Computed values

the gas-phase reaction ZrCl3I → ZrCl2I + Cl | r2SCAN-D4//PBE0-D3(BJ) (remark: not checked against measurements) | bond-breaking enthalpy at 298 K: 480.2 kJ mol⁻¹
the gas-phase reaction MoCl(NMe2)4 → MoCl(NMe2)3 + NMe2 | r2SCAN-D4//PBE0-D3(BJ) (remark: not checked against measurements) | bond-breaking enthalpy at 298 K: 195.3 kJ mol⁻¹
the gas-phase reaction TaCl4 → TaCl3 + Cl | CCSD(T)//PBE0-D3(BJ) (remark: a ground state's spin is unsure) | bond-breaking enthalpy at 298 K: 409.5 kJ mol⁻¹
gas-phase reaction Si(CF3)(OMe)3 → Si(OMe)3 + CF3 | PBE0-D3(BJ) | bond-breaking enthalpy at 298 K: 366.9 kJ mol⁻¹ | entropy of reaction, ΔS_rxn (T = 298 K, P = 1 bar): 191 J/(mol K)
gas-phase reaction ScCl3(NMe3) → ScCl3 + NMe3 | ωB97M(2)//PBE0-D3(BJ) (remark: not checked against measurements) | bond-breaking enthalpy at 298 K: 184.0 kJ mol⁻¹
the gas-phase reaction GeI4 → GeI3 + I | ωB97M(2)//PBE0-D3(BJ) | bond-breaking enthalpy at 298 K: 226.5 kJ mol⁻¹
gas-phase reaction Si(iBu)(OMe)3 → Si(OMe)3 + iBu | ωB97M(2)//PBE0-D3(BJ) | bond-breaking enthalpy at 298 K: 398.6 kJ mol⁻¹
gas-phase reaction Se(iBu)2 → Se(iBu) + iBu | ωB97M(2)//PBE0-D3(BJ) | bond-breaking enthalpy at 298 K: 277.7 kJ mol⁻¹
gas-phase reaction SeCl(OMe) → SeCl + OMe | ωB97M-V//PBE0-D3(BJ) (remark: not checked against measurements) | bond-breaking enthalpy at 298 K: 221.7 kJ mol⁻¹ | reaction Gibbs energy, ΔrG, at T = 298 K and p = 1 bar: 178 kJ mol⁻¹ | reaction Gibbs energy, ΔrG, at T = 500 K and p = 1 bar: 148 kJ mol⁻¹ | reaction Gibbs energy, ΔrG, at T = 700 K and p = 1 bar: 118 kJ mol⁻¹
the gas-phase reaction Co(CO)2(NO)(PEt3) → Co(CO)2(NO) + PEt3 | ωB97M(2)//PBE0-D3(BJ) (remark: this method missed its lab check; the functionals disagree widely; far from the other functionals) | bond-breaking enthalpy at 298 K: 311.6 kJ mol⁻¹
gas-phase reaction SiMe(NMe2)3 → Si(NMe2)3 + Me | r2SCAN-D4//PBE0-D3(BJ) | bond-breaking enthalpy at 298 K: 351.6 kJ mol⁻¹
gas-phase reaction Hf(NMe2)3(OCH2CF3) → Hf(NMe2)3 + OCH2CF3 | PBE0-D3(BJ) (remark: not checked against measurements) | bond-breaking enthalpy at 298 K: 499.6 kJ mol⁻¹ | entropy of reaction, ΔS_rxn (T = 298 K, P = 1 bar): 187 J/(mol K)
gas-phase reaction AlCl3(NH2Me) → AlCl3 + MeNH2 | ωB97M(2)//PBE0-D3(BJ) (remark: this method missed its lab check) | bond-breaking enthalpy at 298 K: 174.3 kJ mol⁻¹
gas-phase reaction HfI(NMe2)3 → HfI(NMe2)2 + NMe2 | r2SCAN-D4//PBE0-D3(BJ) (remark: not checked against measurements) | bond-breaking enthalpy at 298 K: 383.2 kJ mol⁻¹
gas-phase reaction Te(NHMe)2 → Te(NHMe) + NHMe | ωB97M(2)//PBE0-D3(BJ) (remark: not checked against measurements) | bond-breaking enthalpy at 298 K: 210.1 kJ mol⁻¹
gas-phase reaction ReCp(C2Me2)(CO)2 → ReCp(CO)2 + butyne, C2Me2: 2-butyne, butyne: 2-butyne | CCSD(T)//PBE0-D3(BJ) (remark: not checked against measurements) | bond-breaking enthalpy at 298 K: 207.7 kJ mol⁻¹